{"formula": "trigonal Hf6O", "sg": "P-31c", "case": "neutral H in an interstitial position, cell size N_atoms = 42", "xc": "DFT (r2SCAN)", "electronic DOS in a window of about ±0.4 eV centered on the Fermi energy [states/eV per atom]": 0.525}
{"formula": "orthorhombic TiTaSi4", "sg": "Amm2", "case": "Ge replacing Si (site 3 of 4), 5% Ge substitution", "xc": "DFT (r2SCAN)", "electronic DOS in a window of about ±0.4 eV centered on the Fermi energy [states/eV per atom]": 0.381}